Relaxed structures from a DFT study of interstitial H near the interface of HfO2 on Si(001)

They can include metastable forms and reference structures, such as a clean host or a free molecule. Learned potentials proposed many of the starting structures, and made any amorphous part.

A periodic cell (H5Hf39O90Si104, charge -1), relaxed in r2SCAN:
238
Lattice="10.8885 0 0 0 10.8885 0 -0.3885 -0.5417 31.6355" pbc="T T T"
O 6.586 9.66 0.073
O 1.411 9.402 0.157
O 1.189 4.179 0.361
Si 7.694 8.443 0.423
Si 0.205 10.496 0.399
Si 5.472 10.808 0.512
Si 2.443 3.159 0.637
Si 5.867 4.994 0.738
Si 10.872 5.239 0.673
Si 2.459 8.266 0.708
Si 7.497 3.216 0.779
Si 1.265 1.352 1.686
Si 9.39 9.512 1.736
Si 6.609 1.405 1.945
Si 6.728 6.833 1.902
Si 3.986 9.564 1.894
Si 9.328 4.077 1.972
Si 4.028 4.166 2.005
Si 1.178 6.799 1.977
Si 8.079 0.019 3.161
Si 2.581 0.053 3.189
Si 10.76 2.641 3.164
Si 5.319 8.166 3.241
Si 10.678 8.188 3.237
Si 2.617 5.504 3.307
Si 8.069 5.517 3.327
Si 5.26 2.711 3.352
Si 1.224 4.055 4.548
Si 6.705 9.549 4.549
Si 1.198 9.565 4.55
Si 9.404 1.347 4.582
Si 6.663 4.115 4.626
Si 3.898 1.35 4.653
Si 9.412 6.843 4.678
Si 3.946 6.861 4.652
Si 5.318 -0.012 5.936
Si 8.038 2.724 5.939
Si 10.783 5.43 5.946
Si 10.737 -0.001 5.956
Si 2.55 2.731 5.975
Si 5.291 5.463 5.985
Si 2.55 8.211 5.952
Si 8.016 8.203 5.97
Si 1.193 1.368 7.317
Si 6.664 1.361 7.306
Si 3.923 4.09 7.334
Si 9.397 4.086 7.294
Si 1.226 6.806 7.323
Si 6.659 6.834 7.317
Si 3.94 9.539 7.301
Si 9.378 9.539 7.337
Si 2.574 0.01 8.642
Si 8.034 5.457 8.633
Si 8.007 0.002 8.693
Si 5.294 2.715 8.673
Si 10.733 2.73 8.671
Si 2.573 5.448 8.705
Si 5.275 8.167 8.667
Si 10.729 8.156 8.678
Si 3.904 1.353 10.027
Si 9.378 1.379 10.029
Si 6.675 4.11 9.988
Si 9.369 6.784 10.04
Si 1.23 9.529 10
Si 6.617 9.52 10.04
Si 1.196 4.073 10.054
Si 3.95 6.804 10.053
Si -0.12 0.013 11.348
Si 5.236 -0.013 11.395
Si 2.554 2.7 11.411
Si 8.026 2.772 11.356
Si 5.316 5.419 11.388
Si 10.729 5.432 11.419
Si 7.954 8.111 11.376
Si 2.57 8.173 11.377
Si 6.588 1.45 12.634
Si 9.363 9.517 12.596
Si 3.947 4.056 12.736
Si 1.247 6.792 12.735
Si 1.2 1.342 12.803
Si 9.369 4.079 12.803
Si 6.629 6.748 12.819
Si 3.887 9.505 12.798
Si 7.989 0.063 13.813
Si 10.689 8.163 13.966
Si 5.274 2.711 14.139
Si 2.648 5.431 14.101
Si 5.216 8.099 14.149
Si 2.542 -0.018 14.199
Si -0.128 2.74 14.174
Si 7.996 5.382 14.214
Si 6.68 9.609 15.15
Si 9.237 1.336 15.307
Si 9.466 6.778 15.415
Si 1.118 9.431 15.437
Si 1.309 4.103 15.513
Si 3.962 1.316 15.562
Si 6.595 4.033 15.613
Si 3.917 6.739 15.646
Si 8.096 8.345 16.431
Si 10.314 -0.284 16.553
Si 5.544 -0.007 16.747
Si 0.332 5.87 16.718
Si 1.973 7.627 16.664
Si 7.678 2.301 16.798
Si 2.898 2.962 16.887
Si 5.13 5.207 17.098
O 9.166 9.487 17.184
O 6.63 1.113 17.323
O 6.95 7.648 17.305
O 4.016 4.021 17.553
O 4.98 9.892 17.939
O 10.562 0.431 18.011
H 8.375 2.843 17.989
H 2.139 8.058 18.068
O -0.025 5.403 18.218
O 2.334 2.308 18.271
O 5.719 5.756 18.52
Hf 5.952 7.987 19.03
Hf 9.203 10.226 19.296
O 7.695 8.973 19.379
Hf 0.975 1.383 19.455
O 3.883 7.875 19.532
O 1.644 10.278 19.51
Hf 3.646 9.983 19.686
O 10.551 2.819 19.769
O 8.544 6.125 19.801
O 8.062 0.889 19.869
O 4.313 1.039 19.907
O 5.955 2.994 20.012
Hf 10.08 4.834 19.955
Hf 3.92 3.145 20.192
O 10.092 8.728 20.266
O 2.45 4.522 20.44
Hf 6.812 4.933 20.428
O 5.462 9.695 20.592
O 8.483 3.749 20.651
O 6.501 7.116 20.735
O 10.462 0.357 20.769
Hf 6.227 0.863 20.768
O 4.785 5.045 21.01
O 2.059 1.931 21.059
Hf 3.284 6.588 21.086
Hf 8.371 7.838 21.153
Hf 9.19 1.984 21.392
O 0.326 5.243 21.512
O 1.477 7.622 21.522
Hf 0.825 9.556 21.463
O 2.916 10.047 21.61
O 7.593 9.889 21.857
O 7.285 1.912 22.178
O 4.005 2.868 22.215
Hf 1.639 3.777 22.272
O 4.38 7.641 22.274
O 9.109 6.316 22.36
O 6.881 4.908 22.458
O 5.21 0.441 22.618
O -0.241 2.793 22.557
Hf 3.17 0.834 22.739
Hf 5.673 9.064 22.728
O 10.136 8.704 22.802
O 2.973 5.444 22.859
Hf 0.125 6.724 22.966
Hf 4.977 4.539 23.176
O 7.405 7.947 23.215
O 1.04 -0.291 23.261
O 9.209 0.748 23.386
O 2.017 2.225 23.676
Hf 8.594 9.741 23.696
O 0.827 4.991 24.019
Hf 7.815 5.972 23.989
Hf 0.188 1.459 24.129
Hf 6.751 1.481 24.097
O 1.593 7.707 24.279
O 5.923 3.23 24.363
O 6.639 10.337 24.411
O 3.289 -0.296 24.469
O 5.731 5.987 24.452
O 4.955 8.54 24.707
O 9.895 6.613 24.788
O 3.676 4.282 24.928
Hf 2.566 5.979 24.897
O 8.511 4.377 25.167
Hf 1.634 9.54 25.231
O 5.101 1.317 25.575
O 0.224 2.803 25.573
O 7.971 1.503 25.745
O 8.85 9.596 25.674
O 0.78 0.37 25.798
Hf 10.479 4.724 25.758
O 7.618 6.994 25.816
Hf 4.808 10.239 25.846
Hf 5.643 7.208 26.081
Hf 4.364 3.051 26.292
O 3.645 6.733 26.449
O 1.341 5.658 26.467
Hf 9.381 7.717 26.514
O 0.314 8.658 26.694
O 3.076 9.344 26.712
Hf 7.782 3.288 26.864
O 5.919 4.225 26.854
O 6.194 9.137 27.004
O 2.489 2.997 27.067
Hf 8.042 -0.105 27.288
O 9.738 3.393 27.34
Hf 0.694 1.75 27.479
O 9.853 5.969 27.487
O 4.451 0.232 27.891
O 9.841 0.415 27.876
O 7.1 1.703 28.004
Hf 2.263 6.531 28.072
O 6.081 6.716 28.118
O 8.825 8.81 28.183
O 1.37 -0.05 28.445
O 4.704 2.911 28.702
O 3.659 5.256 28.691
Hf -0.143 9.574 28.686
Hf 3.1 9.769 28.673
H 2.267 1.716 28.775
O 7.777 4.314 28.751
Hf 5.781 4.863 28.867
Hf 10.023 4.598 29.018
O 1.642 8.298 28.964
O 6.948 -0.447 29.118
O 0.417 2.949 29.134
O 1.14 5.287 29.138
Hf 6.45 8.468 29.132
Hf 5.576 1.124 29.209
Hf 2.482 3.509 29.153
O 4.489 8.549 29.378
O 7.533 7.422 30.532
O 10.199 10.176 30.523
O 4.612 0.148 30.779
O 5.39 4.846 30.811
O 2.875 2.602 30.891
O 9.771 5.131 30.933
H 7.344 2.306 30.958
H 2.721 7.018 31.206

A periodic cell (H5Hf39O90Si104, charge -1), relaxed in r2SCAN:
238
Lattice="10.8885 0 0 0 10.8885 0 -0.3885 -0.5417 31.6355" pbc="T T T"
O 1.451 9.504 0.13
O 6.689 9.828 0.205
O 1.214 4.255 0.37
Si 7.732 8.555 0.441
Si 0.22 10.559 0.389
Si 2.425 3.176 0.621
Si 5.699 0.172 0.674
Si 5.949 5.011 0.746
Si -0.004 5.308 0.658
Si 2.542 8.414 0.696
Si 7.635 3.285 0.861
Si 1.261 1.414 1.715
Si 9.45 9.569 1.771
Si 1.247 6.895 1.923
Si 6.761 6.904 1.887
Si 4.069 9.736 1.876
Si 4.076 4.178 1.956
Si 9.397 4.199 2.064
Si 6.795 1.545 2.158
Si 2.623 0.139 3.207
Si 10.81 2.726 3.219
Si 10.756 8.248 3.247
Si 5.359 8.268 3.221
Si 8.204 0.071 3.27
Si 2.674 5.56 3.257
Si 5.309 2.813 3.415
Si 8.103 5.633 3.367
Si 1.296 4.136 4.564
Si 3.994 6.931 4.625
Si 1.257 9.634 4.571
Si 6.757 9.606 4.579
Si 3.942 1.428 4.683
Si 9.494 1.422 4.663
Si 6.707 4.221 4.673
Si 9.469 6.932 4.707
Si 5.362 0.049 5.956
Si -0.07 0.062 6.011
Si 2.604 2.809 6.007
Si 8.078 2.795 5.971
Si -0.057 5.495 5.963
Si 5.329 5.559 6.013
Si 2.602 8.263 5.958
Si 8.068 8.274 6.008
Si 6.704 1.423 7.332
Si 9.447 4.148 7.32
Si 1.273 6.867 7.342
Si 3.987 9.59 7.319
Si 1.261 1.435 7.361
Si 3.973 4.165 7.362
Si 6.709 6.904 7.353
Si 9.428 9.609 7.372
Si 2.628 0.058 8.675
Si 8.047 0.063 8.723
Si 5.334 2.774 8.699
Si 10.776 2.785 8.7
Si 2.611 5.506 8.733
Si 8.074 5.509 8.662
Si 5.318 8.227 8.701
Si 10.771 8.209 8.704
Si 6.716 4.157 10.018
Si 1.271 9.577 10.028
Si 3.95 1.405 10.057
Si 9.419 1.432 10.058
Si 1.236 4.125 10.086
Si 9.41 6.835 10.067
Si 3.991 6.854 10.082
Si 6.659 9.577 10.073
Si 5.276 0.039 11.428
Si -0.086 0.056 11.376
Si 2.59 2.743 11.441
Si 8.062 2.814 11.387
Si -0.128 5.475 11.449
Si 5.348 5.457 11.419
Si 2.604 8.213 11.405
Si 7.987 8.152 11.404
Si 9.394 9.555 12.623
Si 6.627 1.494 12.673
Si 1.232 1.384 12.831
Si 3.983 4.09 12.776
Si 9.397 4.12 12.832
Si 1.283 6.824 12.765
Si 6.661 6.781 12.848
Si 3.921 9.547 12.817
Si 8.012 0.089 13.848
Si -0.172 8.192 13.986
Si 2.67 5.452 14.142
Si 2.578 0.017 14.221
Si 5.314 2.746 14.186
Si -0.108 2.773 14.199
Si 5.236 8.127 14.166
Si 8.016 5.405 14.253
Si 6.698 9.625 15.177
Si 9.252 1.374 15.334
Si 9.497 6.8 15.436
Si 1.152 9.459 15.445
Si 4.002 1.333 15.594
Si 1.327 4.113 15.556
Si 6.622 4.064 15.685
Si 3.942 6.772 15.671
Si 8.116 8.355 16.444
Si 10.355 -0.245 16.546
Si 1.992 7.654 16.683
Si 5.566 -0.015 16.792
Si 0.351 5.889 16.752
Si 7.693 2.308 16.853
Si 2.925 2.965 16.918
Si 5.128 5.245 17.147
O 9.202 9.51 17.179
O 6.664 1.097 17.36
O 6.992 7.669 17.356
O 3.987 4.084 17.549
O 10.613 0.45 18.016
H 8.418 2.824 18.038
O 5.001 9.868 17.992
H 2.153 8.105 18.081
O 2.419 2.237 18.294
O -0.031 5.421 18.254
O 5.668 5.841 18.584
Hf 5.95 7.939 19.069
Hf 9.272 10.183 19.253
O 7.699 8.985 19.423
Hf 1.029 1.373 19.486
O 1.657 10.248 19.494
O 3.828 7.782 19.581
O 5.959 3.253 19.688
Hf 3.622 9.913 19.703
O 10.598 2.817 19.808
O 8.496 6.135 19.796
O 8.104 0.819 19.869
Hf 10.043 4.817 19.958
O 4.512 0.913 20.055
O 10.147 8.665 20.183
Hf 4.091 3.062 20.278
O 2.521 4.388 20.465
Hf 6.781 4.925 20.484
O 5.405 9.444 20.603
O 8.465 3.729 20.667
O 10.494 0.321 20.758
Hf 6.363 0.402 20.856
O 6.493 7.159 20.909
O 2.191 1.874 21.069
Hf 3.194 6.412 21.059
Hf 8.466 7.787 21.148
O 4.797 4.98 21.16
Hf 9.147 1.945 21.356
O 0.362 5.203 21.469
Hf 0.826 9.487 21.455
O 1.456 7.547 21.562
O 2.882 10.05 21.627
O 7.576 9.789 21.858
O 7.183 1.816 22.092
Hf 1.574 3.667 22.233
O 4.356 2.642 22.287
O 9.083 6.19 22.348
O 4.192 7.443 22.332
O -0.276 2.729 22.532
O 6.87 4.774 22.546
Hf 5.637 8.666 22.623
O 5.353 0.007 22.714
O 10.022 8.562 22.671
Hf 3.365 0.784 22.794
O 2.971 5.188 22.919
Hf 0.109 6.632 22.995
O 9.151 0.694 23.261
Hf 4.996 4.386 23.34
O 7.458 7.914 23.318
O 0.789 10.355 23.31
O 1.998 2.075 23.588
Hf 8.628 9.675 23.677
Hf 0.158 1.329 24.044
Hf 6.729 1.472 24.045
O 0.761 4.891 23.998
Hf 7.769 5.934 23.997
O 1.539 7.526 24.337
O 3.101 10.355 24.331
O 5.644 5.978 24.451
O 5.063 8.528 24.618
O 6.218 3.26 24.663
O 9.85 6.588 24.801
O 6.803 -0.38 24.873
O 4.72 1.32 24.884
Hf 2.57 5.74 24.941
O 3.677 4.027 25.088
O 8.507 4.4 25.131
Hf 1.502 9.393 25.22
O 0.184 2.746 25.464
O 8.176 1.608 25.588
O 8.974 9.459 25.602
Hf 4.693 10.277 25.608
Hf 10.429 4.657 25.735
O 0.645 0.283 25.752
O 7.534 6.871 25.911
Hf 5.569 7.214 26.132
O 3.578 6.661 26.447
Hf 4.367 2.673 26.494
O 1.315 5.468 26.481
Hf 9.319 7.61 26.572
O 3.027 9.249 26.556
Hf 7.546 3.33 26.65
O 0.264 8.544 26.848
Hf 7.773 -0.077 26.853
O 5.675 4.272 26.9
O 6.135 9.139 26.927
O 4.189 0.465 27.333
Hf 0.321 1.748 27.291
O 6.391 1.683 27.256
O 2.373 2.626 27.294
O 9.613 3.281 27.271
O 9.815 5.855 27.48
O 9.604 0.403 27.723
Hf 2.149 6.517 28.064
O 5.887 6.839 28.238
O 8.68 8.737 28.169
O 1.201 0.103 28.378
Hf 2.94 9.912 28.471
O 7.657 4.235 28.619
Hf 10.534 9.733 28.615
O 6.998 -0.202 28.828
O 4.562 2.862 28.758
O 3.522 5.259 28.785
Hf 5.687 4.882 28.855
Hf 9.935 4.465 28.991
O 1.809 8.304 28.968
Hf 6.566 8.664 29.031
Hf 5.245 0.897 29.093
O 0.377 2.834 29.064
Hf 2.391 3.512 29.126
O 1.028 5.228 29.119
O 4.718 9.424 29.299
H 3.378 0.552 29.535
O 7.525 7.606 30.523
O 10.165 10.209 30.511
O 2.694 2.505 30.795
O 5.427 4.83 30.813
O 9.721 5.046 30.898
O 5.153 0.66 31.082
H 7.616 2.339 31.104
H 2.82 7.164 31.203

A periodic cell (H5Hf39O90Si104, charge -1), relaxed in r2SCAN:
238
Lattice="10.8885 0 0 0 10.8885 0 -0.3885 -0.5417 31.6355" pbc="T T T"
O 1.237 4.257 0.237
O 1.364 9.384 0.185
Si 7.65 8.402 0.399
Si 0.173 10.496 0.392
Si 5.383 10.738 0.443
Si 2.407 3.141 0.522
Si 0.018 5.31 0.593
Si 7.439 3.211 0.694
Si 5.817 5.003 0.705
Si 2.409 8.238 0.712
Si 1.232 1.367 1.643
Si 9.344 9.498 1.697
Si 6.546 1.381 1.842
Si 9.316 4.095 1.816
Si 3.975 4.142 1.933
Si 6.69 6.817 1.893
Si 3.942 9.535 1.885
Si 1.163 6.78 2.012
Si 8.025 0.015 3.099
Si 10.716 2.668 3.088
Si 2.55 0.063 3.153
Si 5.291 8.155 3.23
Si 10.641 8.188 3.216
Si 5.224 2.693 3.28
Si 2.608 5.476 3.294
Si 8.069 5.489 3.26
Si 9.367 1.355 4.512
Si 1.189 4.043 4.515
Si 6.678 9.548 4.52
Si 1.168 9.569 4.516
Si 3.876 1.347 4.617
Si 6.643 4.097 4.56
Si 3.929 6.84 4.635
Si 9.382 6.827 4.641
Si 5.293 -0.014 5.908
Si 10.705 0.01 5.908
Si 2.523 2.723 5.941
Si 8.011 2.717 5.894
Si 10.759 5.425 5.918
Si 2.524 8.205 5.917
Si 7.993 8.194 5.937
Si 5.287 5.445 5.95
Si 1.168 1.361 7.286
Si 6.645 1.357 7.277
Si 3.906 4.081 7.3
Si 9.373 4.076 7.261
Si 1.205 6.801 7.295
Si 6.643 6.824 7.29
Si 3.917 9.53 7.271
Si 9.359 9.537 7.299
Si 2.553 0.002 8.615
Si 5.277 2.71 8.648
Si 10.714 2.726 8.644
Si 8.019 5.451 8.61
Si 5.257 8.159 8.64
Si 7.991 -0.003 8.664
Si 2.559 5.444 8.676
Si 10.712 8.156 8.651
Si 3.889 1.345 10.003
Si 9.364 1.371 10.007
Si 1.183 4.068 10.029
Si 6.66 4.103 9.968
Si 3.936 6.798 10.033
Si 9.358 6.78 10.017
Si 1.215 9.523 9.981
Si 6.604 9.513 10.016
Si -0.132 0.009 11.332
Si 8.015 2.767 11.338
Si 5.226 -0.018 11.375
Si 2.543 2.696 11.391
Si 5.305 5.415 11.372
Si 10.721 5.43 11.4
Si 7.945 8.107 11.357
Si 2.56 8.168 11.361
Si 6.582 1.443 12.622
Si 9.355 9.51 12.585
Si 3.937 4.05 12.723
Si 1.24 6.787 12.723
Si 1.192 1.339 12.789
Si 9.363 4.074 12.788
Si 6.622 6.744 12.804
Si 3.88 9.5 12.784
Si 7.985 0.059 13.807
Si 10.685 8.159 13.959
Si 5.269 2.707 14.13
Si 2.644 5.428 14.093
Si 5.214 8.096 14.139
Si 2.538 -0.02 14.189
Si -0.131 2.738 14.165
Si 7.994 5.381 14.203
Si 6.68 9.603 15.146
Si 9.239 1.328 15.304
Si 9.466 6.772 15.414
Si 1.116 9.426 15.431
Si 1.309 4.101 15.51
Si 3.961 1.311 15.558
Si 6.593 4.03 15.606
Si 3.92 6.733 15.64
Si 8.1 8.343 16.432
Si 10.318 10.601 16.56
Si 5.547 -0.012 16.746
Si 0.334 5.867 16.724
Si 1.979 7.624 16.662
Si 7.678 2.298 16.79
Si 2.903 2.962 16.886
Si 5.138 5.205 17.105
O 9.168 9.485 17.19
O 6.63 1.113 17.319
O 6.956 7.646 17.31
O 4.021 4.02 17.553
O 4.993 9.889 17.945
O 10.576 0.417 18.022
H 8.374 2.84 17.983
H 2.162 8.056 18.064
O -0.016 5.403 18.228
O 2.333 2.31 18.268
O 5.729 5.749 18.531
Hf 5.977 7.981 19.046
Hf 9.222 10.215 19.314
O 7.726 8.95 19.39
Hf 0.995 1.381 19.465
O 1.672 10.278 19.525
O 3.909 7.875 19.566
Hf 3.676 9.986 19.698
O 10.565 2.816 19.774
O 8.571 6.118 19.836
O 8.074 0.88 19.88
O 4.327 1.048 19.916
O 5.974 2.996 20.036
Hf 10.109 4.833 19.975
Hf 3.936 3.154 20.221
O 10.12 8.721 20.291
O 2.476 4.54 20.479
Hf 6.836 4.934 20.462
O 5.5 9.71 20.599
O 8.506 3.75 20.672
O 10.484 0.355 20.777
Hf 6.238 0.887 20.777
O 6.524 7.109 20.752
O 4.814 5.043 21.049
O 2.083 1.95 21.064
Hf 3.332 6.604 21.135
Hf 8.394 7.836 21.182
Hf 9.209 1.978 21.395
O 0.345 5.252 21.542
Hf 0.858 9.552 21.475
O 1.52 7.619 21.568
O 2.952 10.043 21.621
O 7.653 9.852 21.866
O 7.311 1.912 22.196
O 4.037 2.863 22.238
Hf 1.661 3.793 22.298
O 4.424 7.657 22.318
O 9.137 6.32 22.409
O 6.901 4.908 22.502
O 5.234 0.435 22.631
O -0.222 2.802 22.557
Hf 5.719 9.093 22.747
Hf 3.19 0.83 22.755
O 10.193 8.707 22.837
O 3.027 5.432 22.919
Hf 0.157 6.733 23.009
O 1.087 -0.255 23.24
Hf 5.006 4.522 23.221
O 7.431 7.939 23.247
O 9.237 0.74 23.389
O 2.042 2.238 23.682
Hf 8.637 9.725 23.734
Hf 7.851 5.978 24.032
Hf 0.213 1.458 24.099
Hf 6.812 1.469 24.124
O 0.862 5.016 24.063
O 1.631 7.716 24.331
O 5.923 3.203 24.398
O 6.705 10.337 24.395
O 3.304 -0.268 24.504
O 5.741 5.975 24.506
O 4.989 8.583 24.741
O 9.932 6.622 24.84
Hf 2.609 5.981 24.949
O 3.666 4.243 25.055
O 8.545 4.378 25.217
Hf 1.667 9.542 25.29
O 5.184 1.287 25.612
O 0.269 2.834 25.55
O 8.886 9.581 25.709
O 0.732 0.358 25.781
O 8.029 1.499 25.762
Hf 10.509 4.77 25.821
O 7.654 7.024 25.837
Hf 4.789 10.248 25.912
Hf 5.677 7.237 26.092
Hf 4.433 2.991 26.345
O 1.413 5.636 26.541
O 3.657 6.832 26.468
Hf 9.418 7.691 26.612
O 0.363 8.655 26.747
O 3.068 9.463 26.797
Hf 7.837 3.28 26.907
O 5.963 4.181 26.878
O 6.248 9.184 27.034
Hf 8.047 -0.158 27.305
O 2.593 2.641 27.285
Hf 0.52 1.797 27.367
O 9.806 3.33 27.39
O 9.869 5.926 27.507
O 9.859 0.451 27.854
O 4.519 0.283 27.956
O 7.124 1.674 28.009
Hf 2.313 6.61 28.124
O 6.134 6.735 28.098
O 8.903 8.865 28.223
O 1.461 0.171 28.555
O 3.726 5.265 28.595
O 7.806 4.351 28.726
Hf -0.047 9.68 28.691
O 4.781 2.929 28.771
Hf 3.151 9.897 28.826
Hf 5.863 4.889 28.869
O 0.675 2.903 29.048
O 1.674 8.421 29.014
Hf 2.598 3.576 29.116
O 6.973 -0.46 29.187
Hf 10.1 4.46 29.196
O 1.286 5.282 29.196
Hf 6.409 8.467 29.166
Hf 5.67 1.147 29.277
O 4.438 8.45 29.292
H 9.428 3.112 30.328
O 7.481 7.359 30.515
O 10.215 10.207 30.509
O 4.45 -0.019 30.664
O 2.835 2.452 30.765
O 5.324 4.898 30.789
H 7.181 2.298 30.852
O 9.971 5.513 30.916
H 2.667 7.001 31.201
O 6.126 9.06 31.628

A periodic cell (H5Hf39O90Si104, net moment 1 μB), relaxed in r2SCAN:
238
Lattice="10.8885 0 0 0 10.8885 0 -0.3885 -0.5417 31.6355" pbc="T T T"
O 1.363 9.383 0.142
O 1.257 4.158 0.215
Si 7.635 8.42 0.42
Si 0.164 10.48 0.397
Si 5.408 10.771 0.52
Si 0.022 5.193 0.641
Si 2.327 3.032 0.725
Si 7.465 3.214 0.745
Si 5.855 5.032 0.736
Si 2.425 8.255 0.694
Si 9.341 9.492 1.716
Si 1.17 1.286 1.782
Si 6.588 1.383 1.908
Si 3.998 4.126 1.934
Si 9.331 4.054 1.934
Si 6.709 6.83 1.945
Si 3.943 9.536 1.911
Si 1.165 6.769 1.96
Si 2.561 0.023 3.231
Si 8.049 0.003 3.152
Si 10.7 2.63 3.211
Si 10.648 8.16 3.213
Si 5.237 2.69 3.317
Si 2.597 5.462 3.281
Si 8.081 5.499 3.317
Si 5.288 8.154 3.267
Si 9.357 1.317 4.607
Si 1.205 4.039 4.559
Si 6.649 4.095 4.602
Si 3.921 6.819 4.649
Si 1.165 9.526 4.557
Si 6.682 9.542 4.558
Si 3.886 1.345 4.66
Si 9.404 6.828 4.684
Si 5.303 -0.017 5.943
Si 8.006 2.708 5.945
Si 2.529 8.175 5.95
Si 10.715 -0.024 5.961
Si 2.537 2.718 5.982
Si 5.284 5.441 5.977
Si 10.772 5.422 5.955
Si 8.003 8.19 5.968
Si 1.177 1.349 7.318
Si 6.644 1.349 7.323
Si 3.915 4.077 7.339
Si 9.381 4.071 7.292
Si 1.214 6.789 7.34
Si 6.648 6.819 7.314
Si 3.923 9.518 7.293
Si 9.361 9.522 7.347
Si 2.564 -0.007 8.636
Si 8.027 5.449 8.629
Si 7.997 -0.006 8.696
Si 5.28 2.705 8.681
Si 10.719 2.718 8.667
Si 2.57 5.438 8.709
Si 10.719 8.144 8.684
Si 5.265 8.155 8.661
Si 3.892 1.338 10.027
Si 9.368 1.37 10.034
Si 6.668 4.104 9.989
Si 9.363 6.772 10.045
Si 1.222 9.519 10.005
Si 6.607 9.511 10.041
Si 1.188 4.062 10.053
Si 3.945 6.797 10.058
Si -0.124 0.01 11.343
Si 5.23 -0.017 11.39
Si 2.548 2.692 11.404
Si 8.022 2.77 11.354
Si 5.315 5.415 11.385
Si 10.732 5.428 11.416
Si 7.951 8.105 11.368
Si 2.569 8.167 11.376
Si 6.581 1.45 12.631
Si 9.361 9.511 12.59
Si 3.948 4.046 12.73
Si 1.256 6.781 12.739
Si 1.198 1.339 12.8
Si 9.373 4.077 12.801
Si 6.631 6.745 12.814
Si 3.886 9.503 12.799
Si 7.991 0.065 13.79
Si 10.695 8.162 13.943
Si 5.272 2.709 14.132
Si 2.662 5.425 14.092
Si 5.222 8.096 14.141
Si 2.544 -0.013 14.193
Si -0.119 2.741 14.168
Si 8.001 5.385 14.203
Si 6.683 9.619 15.135
Si 9.234 1.338 15.289
Si 9.476 6.784 15.397
Si 1.117 9.434 15.419
Si 1.322 4.11 15.515
Si 3.965 1.319 15.569
Si 6.598 4.034 15.603
Si 3.929 6.734 15.643
Si 8.115 8.359 16.398
Si 10.321 -0.273 16.524
Si 1.983 7.635 16.642
Si 5.562 0.002 16.734
Si 0.343 5.888 16.692
Si 7.683 2.304 16.776
Si 2.92 2.985 16.887
Si 5.154 5.213 17.095
O 9.173 9.505 17.187
O 6.64 1.119 17.342
O 6.989 7.662 17.311
O 4.046 4.026 17.615
O 10.579 0.446 17.999
H 8.385 2.85 17.966
H 2.155 8.074 18.047
O 5.014 9.903 17.959
O -0.022 5.429 18.207
O 2.37 2.359 18.312
O 5.754 5.771 18.528
Hf 5.976 8.014 18.992
Hf 9.209 10.245 19.267
Hf 0.973 1.4 19.419
O 7.703 8.996 19.393
O 3.904 7.907 19.547
O 1.662 10.307 19.514
Hf 3.667 10.005 19.662
O 10.555 2.843 19.773
O 8.559 6.165 19.821
O 8.066 0.907 19.879
O 4.288 1.079 19.93
Hf 10.095 4.864 19.923
O 5.943 3.024 20.012
Hf 3.898 3.19 20.094
O 10.105 8.757 20.257
O 2.452 4.576 20.437
Hf 6.812 4.982 20.402
O 8.476 3.785 20.617
O 5.47 9.758 20.61
Hf 6.218 0.95 20.74
O 6.506 7.161 20.742
O 10.471 0.386 20.764
O 2.048 1.974 21.048
O 4.789 5.09 20.996
Hf 3.3 6.632 21.07
Hf 8.384 7.86 21.142
Hf 9.196 2.027 21.348
Hf 0.833 9.585 21.433
O 0.325 5.264 21.51
O 1.483 7.648 21.526
O 2.921 10.076 21.607
O 7.624 9.872 21.871
O 7.3 1.968 22.17
O 3.993 2.928 22.173
Hf 1.66 3.806 22.241
O 4.393 7.662 22.294
O 9.111 6.33 22.39
O 6.868 4.94 22.471
O 5.241 0.51 22.614
O -0.233 2.825 22.551
Hf 3.207 0.888 22.671
Hf 5.696 9.091 22.688
O 10.142 8.714 22.798
O 2.989 5.482 22.864
Hf 0.13 6.751 22.946
Hf 4.965 4.569 23.131
O 7.398 7.948 23.248
O 1.021 -0.278 23.263
O 9.197 0.776 23.405
O 2.044 2.24 23.664
Hf 8.609 9.752 23.689
O 0.844 5.043 24.032
Hf 7.813 6.003 23.996
Hf 0.202 1.482 24.064
Hf 6.776 1.486 24.068
O 1.603 7.746 24.286
O 3.309 -0.262 24.433
O 5.837 3.216 24.371
O 6.655 10.352 24.384
O 5.723 5.954 24.523
O 4.973 8.55 24.72
O 9.912 6.634 24.81
O 3.594 4.28 24.934
Hf 2.582 6.042 24.887
O 8.506 4.393 25.223
Hf 1.649 9.599 25.184
O 0.259 2.858 25.537
O 5.151 1.279 25.554
Hf 10.493 4.789 25.737
O 8.832 9.596 25.69
O 0.756 0.416 25.78
O 7.957 1.508 25.768
Hf 4.811 10.236 25.829
O 7.647 7.012 25.854
Hf 4.362 2.999 26.139
Hf 5.674 7.236 26.092
O 1.393 5.656 26.497
O 3.647 6.803 26.467
Hf 9.423 7.761 26.541
O 0.346 8.72 26.67
O 3.072 9.461 26.715
Hf 7.785 3.27 26.878
O 5.831 4.02 26.981
O 6.225 9.176 27.032
Hf 8.015 -0.162 27.305
Hf 0.478 1.802 27.347
O 2.615 2.718 27.328
O 9.771 3.338 27.372
O 9.913 5.969 27.499
O 9.841 0.471 27.837
O 4.515 0.331 27.946
O 7.154 1.681 28.057
Hf 2.309 6.609 28.07
O 6.067 6.699 28.123
O 8.928 8.872 28.202
O 1.453 0.204 28.531
O 3.678 5.231 28.647
O 7.805 4.332 28.725
Hf -0.064 9.698 28.684
Hf 3.121 9.891 28.674
Hf 5.827 4.859 28.942
O 1.645 8.412 28.922
Hf 10.126 4.598 29.005
O 0.6 2.932 29.072
Hf 2.579 3.565 29.141
O 6.98 -0.498 29.184
O 4.719 2.917 29.22
O 1.233 5.301 29.157
Hf 6.38 8.449 29.191
Hf 5.692 1.132 29.29
O 4.414 8.534 29.322
O 7.498 7.388 30.528
O 10.234 10.246 30.504
O 4.473 0.15 30.784
O 2.632 2.14 30.832
O 5.391 5.051 30.849
H 3.359 1.467 30.885
H 7.303 2.297 30.912
O 9.814 5.09 30.89
H 2.689 7.041 31.169
O 6.103 9.076 31.612
